DFT results

Within r2SCAN meta-GGA, molybdenum on Si sites in the tetragonal MoSi2(110) / N-terminated TiN(111) coincidence interface (4:9 surface-cell coincidence at 0.1° rotation, TiN strained by 0.9% and 0.6%, one antisite atom per 0.71 nm²) (remark: not checked against measurements; an idealized interface, with no sites tried inside the TiN; the fracture surfaces are metastable) is found to have a free-surface segregation energy of an antisite atom in MoSi2, segregated to the MoSi2 fracture surface (negative if bound) of -3.51 eV.